First-principles data

Formula & System & Method & Remark & Result \\
\hline
WHO2Cl(a) → WO2Cl(a) + H(a) on the W(110) facet & - & harmonic transition-state theory on RPBE//rev-vdW-DF2 & - & log10 of the forward rate constant in s⁻¹ at 200 °C 13.0; log10 of the forward rate constant in s⁻¹ at 300 °C 13.1; log10 of the forward rate constant in s⁻¹ at 400 °C 13.1; log₁₀(k_−1/s⁻¹), reverse step, per site with θ = 1 for each reacting adsorbate, T = 300 °C 7.5 \\
SiBrI2_ad → SiI2_ad + Br_ad on TiSi2(021) (C49 phase, Si termination, axes b > c > a) & - & harmonic transition-state theory on rev-vdW-DF2 & this method missed its lab check on barriers; the surface itself rearranges; an adsorbate has partly split; the barrier may be far too high, as the path may not begin at the reactant's lowest pose; an earlier saddle may be higher & log10 of the forward rate constant in s⁻¹ at 200 °C 6.6; log10 of the forward rate constant in s⁻¹ at 300 °C 7.7; log10 of the forward rate constant in s⁻¹ at 400 °C 8.4 \\
reaction SiN(C(CH3)(NCH(CH3)2))(CH(CH3)2)* → iPr-amd* + Si* on Co/Si-terminated CoSi(100) & iPr-amd: N,N'-diisopropylacetamidinate & harmonic transition-state theory on RPBE//rev-vdW-DF2 & no saddle, as the path falls straight to the products & log10 of the forward rate constant in s⁻¹ at 200 °C 6.9; log10 of the forward rate constant in s⁻¹ at 300 °C 7.8; log10 of the forward rate constant in s⁻¹ at 400 °C 8.4; log₁₀(k_−1/s⁻¹), reverse step, per site with θ = 1 for each reacting adsorbate, T = 300 °C 4.7 \\
reaction Rh(acac)3* → Rh(CH3C(O)CHC(CH2)O)(acac)2* + H* on Rh(111) precovered with 5.7 CO per nm² & 1.57 nm² cell, acac: acetylacetonate & harmonic transition-state theory on rev-vdW-DF2 & this method missed its lab check on clean surfaces' barriers; may be too fast, as any rise to the separated fragments isn't counted & log10 of the forward rate constant in s⁻¹ at 200 °C 9.8; log10 of the forward rate constant in s⁻¹ at 300 °C 10.4; log10 of the forward rate constant in s⁻¹ at 400 °C 10.8 \\
ligand detachment step from AlH2(hfac)* to AlH2* + hfac* at the Ru(0001) surface & hfac: hexafluoroacetylacetonate & harmonic transition-state theory on rev-vdW-DF2 & this method missed its lab check on barriers & log10 of the forward rate constant in s⁻¹ at 200 °C 1.0; log10 of the forward rate constant in s⁻¹ at 300 °C 3.1; log10 of the forward rate constant in s⁻¹ at 400 °C 4.6; log₁₀(k_−1/s⁻¹), reverse step, per site with θ = 1 for each reacting adsorbate, T = 300 °C 10.4; log10 of the reactive sticking coefficient at 300 °C 0.0 \\
CH3C(O)O(a) → CH3CO(a) + O(a) on the Ir(211) facet & - & harmonic transition-state theory on r2SCAN+rVV10//rev-vdW-DF2 & the same calculation in rev-vdW-DF2 missed its lab check on barriers & log10 of the forward rate constant in s⁻¹ at 200 °C -1.7; log10 of the forward rate constant in s⁻¹ at 300 °C 0.7; log10 of the forward rate constant in s⁻¹ at 400 °C 2.3; log₁₀(k_−1/s⁻¹), reverse step, per site with θ = 1 for each reacting adsorbate, T = 300 °C -0.3 \\
CH2NH* → CH2* + NH* on Al/Ni-terminated NiAl(110) & - & harmonic transition-state theory on RPBE//rev-vdW-DF2 & - & log10 of the forward rate constant in s⁻¹ at 200 °C 3.3; log10 of the forward rate constant in s⁻¹ at 300 °C 5.1; log10 of the forward rate constant in s⁻¹ at 400 °C 6.4; log₁₀(k_−1/s⁻¹), reverse step, per site with θ = 1 for each reacting adsorbate, T = 300 °C 4.0; log10 of the reactive sticking coefficient at 300 °C -10.1 \\
the reaction CHCHCHCHCC* + O* → CCHCHCHCC* + OH* on Cu(111) & - & harmonic transition-state theory on rev-vdW-DF2 & this method missed its lab check on barriers & base-10 logarithm of the per-site forward rate constant in s⁻¹ at 200 °C and unit coverages 5.5; base-10 logarithm of the per-site forward rate constant in s⁻¹ at 300 °C and unit coverages 6.9; base-10 logarithm of the per-site forward rate constant in s⁻¹ at 400 °C and unit coverages 7.9; log₁₀(k_−1/s⁻¹), reverse step, per site with θ = 1 for each reacting adsorbate, T = 300 °C 2.8 \\
the reaction SiFI2* → SiFI* + I* on Ru/Si-terminated CsCl-type RuSi(110) & - & harmonic transition-state theory on rev-vdW-DF2 & this method missed its lab check on barriers & log10 of the forward rate constant in s⁻¹ at 200 °C 9.5; log10 of the forward rate constant in s⁻¹ at 300 °C 10.1; log10 of the forward rate constant in s⁻¹ at 400 °C 10.5; log₁₀(k_−1/s⁻¹), reverse step, per site with θ = 1 for each reacting adsorbate, T = 300 °C 10.6 \\
reaction H2* + Cl* → HCl* + H* on Si-terminated TiSi(210) (axes b < c < a) & - & harmonic transition-state theory on r2SCAN+rVV10//rev-vdW-DF2 & the same calculation in rev-vdW-DF2 missed its lab check on barriers & base-10 logarithm of the per-site forward rate constant in s⁻¹ at 200 °C and unit coverages -1.4; base-10 logarithm of the per-site forward rate constant in s⁻¹ at 300 °C and unit coverages 1.0; base-10 logarithm of the per-site forward rate constant in s⁻¹ at 400 °C and unit coverages 2.7; log₁₀(k_−1/s⁻¹), reverse step, per site with θ = 1 for each reacting adsorbate, T = 300 °C 10.3 \\
dissociation of CH2NH2* into CH2NH* and H* on Si-terminated hexagonal MoSi2(10-11) & - & harmonic transition-state theory on r2SCAN+rVV10//rev-vdW-DF2 & the same calculation in rev-vdW-DF2 missed its lab check on barriers; the surface itself rearranges & log10 of the forward rate constant in s⁻¹ at 200 °C 4.4; log10 of the forward rate constant in s⁻¹ at 300 °C 5.9; log10 of the forward rate constant in s⁻¹ at 400 °C 7.0 \\
elementary step CH3CCHC(CH2)O* + * → CH3CCHCCH2* + O* on θ-CuAl2(001) with Al termination & - & harmonic transition-state theory on r2SCAN+rVV10//rev-vdW-DF2 & the same calculation in rev-vdW-DF2 missed its lab check on barriers & log10 of the forward rate constant in s⁻¹ at 200 °C 3.2; log10 of the forward rate constant in s⁻¹ at 300 °C 5.1; log10 of the forward rate constant in s⁻¹ at 400 °C 6.4; log₁₀(k_−1/s⁻¹), reverse step, per site with θ = 1 for each reacting adsorbate, T = 300 °C -7.5 \\
cleavage of one H atom from adsorbed SiH2N(CH3)2 to form SiHN(CH3)2* and H* on the Sc/Si termination of ScSi(010) (axes chosen so that c < a < b) & - & harmonic transition-state theory on r2SCAN+rVV10//rev-vdW-DF2 & the same calculation in rev-vdW-DF2 missed its lab check on barriers; the program warned about an electronic state & log10 of the forward rate constant in s⁻¹ at 200 °C 9.9; log10 of the forward rate constant in s⁻¹ at 300 °C 10.3; log10 of the forward rate constant in s⁻¹ at 400 °C 10.5; log₁₀(k_−1/s⁻¹), reverse step, per site with θ = 1 for each reacting adsorbate, T = 300 °C 8.3 \\
the reaction AlHCl* → AlCl* + H* on Ni(111) & - & harmonic transition-state theory on rev-vdW-DF2 & this method missed its lab check on barriers; the saddle is mainly another motion than the bond's breaking & log10 of the forward rate constant in s⁻¹ at 200 °C 10.5; log10 of the forward rate constant in s⁻¹ at 300 °C 10.9; log10 of the forward rate constant in s⁻¹ at 400 °C 11.2; log₁₀(k_−1/s⁻¹), reverse step, per site with θ = 1 for each reacting adsorbate, T = 300 °C 3.4 \\
CH3CH2O(a) → CH3CHO(a) + H(a) on the Co(0001) facet & - & harmonic transition-state theory on rev-vdW-DF2 & this method missed its lab check on barriers & log10 of the forward rate constant in s⁻¹ at 200 °C 5.4; log10 of the forward rate constant in s⁻¹ at 300 °C 6.7; log10 of the forward rate constant in s⁻¹ at 400 °C 7.6; log₁₀(k_−1/s⁻¹), reverse step, per site with θ = 1 for each reacting adsorbate, T = 300 °C 8.4 \\
the reaction MoH2(EtCp)2* → MoH(EtCp)2* + H* on Mo(110) & - & harmonic transition-state theory on optB88-vdW//rev-vdW-DF2 & the same calculation in rev-vdW-DF2 missed its lab check on barriers; it probably has a faster way to split & log10 of the forward rate constant in s⁻¹ at 200 °C 12.0; log10 of the forward rate constant in s⁻¹ at 300 °C 12.2; log10 of the forward rate constant in s⁻¹ at 400 °C 12.4; log₁₀(k_−1/s⁻¹), reverse step, per site with θ = 1 for each reacting adsorbate, T = 300 °C 10.1; log10 of the reactive sticking coefficient at 300 °C 0.0 \\
dissociation of adsorbed Al(CH3)3 into adsorbed Al(CH3)2 and CH3 on mixed Al/Sc-terminated Al3Sc(111) precovered with 16.4 aluminum atoms per nm² & A = 1.16 nm² & harmonic transition-state theory on rev-vdW-DF2 & this method missed its lab check on clean surfaces' barriers; the surface itself rearranges; an adsorbed state may be short-lived; only an estimate, as no saddle converged & log10 of the forward rate constant in s⁻¹ at 200 °C 12.7; log10 of the forward rate constant in s⁻¹ at 300 °C 12.8; log10 of the forward rate constant in s⁻¹ at 400 °C 12.8 \\
reaction Si2* → 2 Si* on Si-terminated TaSi2(10-12) & - & harmonic transition-state theory on optB88-vdW//rev-vdW-DF2 & the same calculation in rev-vdW-DF2 missed its lab check on barriers; the surface itself rearranges; the saddle has no imaginary mode on a rigid slab & log10 of the forward rate constant in s⁻¹ at 200 °C 5.1; log10 of the forward rate constant in s⁻¹ at 300 °C 6.5; log10 of the forward rate constant in s⁻¹ at 400 °C 7.4 \\
reaction Ti(N(CH3)2)2(NH3)* → Ti(N(CH3)2)2(NH2)* + H* on N/Ti-terminated TiN(100) & - & harmonic transition-state theory on rev-vdW-DF2 & this method missed its lab check on barriers; the barrier may be too low, as DFT didn't follow the whole path & log10 of the forward rate constant in s⁻¹ at 200 °C 9.2; log10 of the forward rate constant in s⁻¹ at 300 °C 9.8; log10 of the forward rate constant in s⁻¹ at 400 °C 10.2; log₁₀(k_−1/s⁻¹), reverse step, per site with θ = 1 for each reacting adsorbate, T = 300 °C 5.6 \\
surface reaction SiF3I* → SiF2I* + F* on the Ni-terminated δ-Ni2Si(100) surface (axes b < a < c) & - & harmonic transition-state theory on optB88-vdW//rev-vdW-DF2 & the same calculation in rev-vdW-DF2 missed its lab check on barriers; DFT didn't follow the whole path & log10 of the forward rate constant in s⁻¹ at 200 °C 3.6; log10 of the forward rate constant in s⁻¹ at 300 °C 5.1; log10 of the forward rate constant in s⁻¹ at 400 °C 6.2; log10 of the reactive sticking coefficient at 300 °C -4.2 \\
the reaction CHNH2* → NH2* + CH* on Si-terminated tetragonal WSi2(112) & - & harmonic transition-state theory on optB88-vdW//rev-vdW-DF2 & the same calculation in rev-vdW-DF2 missed its lab check on barriers; the surface itself rearranges & log10 of the forward rate constant in s⁻¹ at 200 °C 7.0; log10 of the forward rate constant in s⁻¹ at 300 °C 8.0; log10 of the forward rate constant in s⁻¹ at 400 °C 8.7; log₁₀(k_−1/s⁻¹), reverse step, per site with θ = 1 for each reacting adsorbate, T = 300 °C -6.1 \\
the reaction SiCl2OCH(CH2N(CH3)2)(CH3)* → dmap* + SiCl2* on Ni/Si-terminated NiSi(111) & dmap: 1-dimethylamino-2-propoxide & harmonic transition-state theory on RPBE//rev-vdW-DF2 & - & log10 of the forward rate constant in s⁻¹ at 200 °C 7.3; log10 of the forward rate constant in s⁻¹ at 300 °C 8.2; log10 of the forward rate constant in s⁻¹ at 400 °C 8.8; log₁₀(k_−1/s⁻¹), reverse step, per site with θ = 1 for each reacting adsorbate, T = 300 °C 3.4 \\
AlH2(CH2CHCH2)* → AlH2* + CH2CHCH2* on Al/Co-terminated CoAl(110) & - & harmonic transition-state theory on rev-vdW-DF2 & this method missed its lab check on barriers & log10 of the forward rate constant in s⁻¹ at 200 °C 5.4; log10 of the forward rate constant in s⁻¹ at 300 °C 6.3; log10 of the forward rate constant in s⁻¹ at 400 °C 6.9; log₁₀(k_−1/s⁻¹), reverse step, per site with θ = 1 for each reacting adsorbate, T = 300 °C 5.5; log10 of the reactive sticking coefficient at 300 °C 0.0 \\
cyclo[CH2CH2CH2CH2CH2CH](a) → cyclo[CH2CH2CH2CH2CHCH](a) + H(a) step on a RuAl(100) slab with Al termination & - & harmonic transition-state theory on r2SCAN+rVV10//rev-vdW-DF2 & the same calculation in rev-vdW-DF2 missed its lab check on barriers & log10 of the forward rate constant in s⁻¹ at 200 °C 0.9; log10 of the forward rate constant in s⁻¹ at 300 °C 3.1; log10 of the forward rate constant in s⁻¹ at 400 °C 4.6; log₁₀(k_−1/s⁻¹), reverse step, per site with θ = 1 for each reacting adsorbate, T = 300 °C 9.2 \\
the reaction PF* → F* + P* on Al/Ir-terminated IrAl(110) & - & harmonic transition-state theory on optB88-vdW//rev-vdW-DF2 & the same calculation in rev-vdW-DF2 missed its lab check on barriers; an adsorbate has partly split; the saddle has no imaginary mode on a rigid slab; the saddle is mainly another motion than the bond's breaking & log10 of the forward rate constant in s⁻¹ at 200 °C 10.6; log10 of the forward rate constant in s⁻¹ at 300 °C 11.0; log10 of the forward rate constant in s⁻¹ at 400 °C 11.3 \\
the reaction CH3C(CH)NCCH2* → CH3CCH* + CH2CN* on Si-terminated CoSi2(111) & - & harmonic transition-state theory on optB88-vdW//rev-vdW-DF2 & the same calculation in rev-vdW-DF2 missed its lab check on barriers & log10 of the forward rate constant in s⁻¹ at 200 °C 0.6; log10 of the forward rate constant in s⁻¹ at 300 °C 2.7; log10 of the forward rate constant in s⁻¹ at 400 °C 4.2; log₁₀(k_−1/s⁻¹), reverse step, per site with θ = 1 for each reacting adsorbate, T = 300 °C 3.2 \\
the reaction SiFCH3* → CH3* + SiF* on Si-terminated MnP-type RhSi(011) (axes b < a < c) & - & harmonic transition-state theory on r2SCAN+rVV10//rev-vdW-DF2 & the same calculation in rev-vdW-DF2 missed its lab check on barriers & log10 of the forward rate constant in s⁻¹ at 200 °C 3.2; log10 of the forward rate constant in s⁻¹ at 300 °C 4.9; log10 of the forward rate constant in s⁻¹ at 400 °C 6.1; log₁₀(k_−1/s⁻¹), reverse step, per site with θ = 1 for each reacting adsorbate, T = 300 °C 5.8 \\
conversion of NH3* + I* to NH2* + HI* on the N termination of ε-TaN(10-11) & - & harmonic transition-state theory on RPBE//rev-vdW-DF2 & - & base-10 logarithm of the per-site forward rate constant in s⁻¹ at 200 °C and unit coverages -11.2; base-10 logarithm of the per-site forward rate constant in s⁻¹ at 300 °C and unit coverages -7.1; base-10 logarithm of the per-site forward rate constant in s⁻¹ at 400 °C and unit coverages -4.2; log₁₀(k_−1/s⁻¹), reverse step, per site with θ = 1 for each reacting adsorbate, T = 300 °C 4.4 \\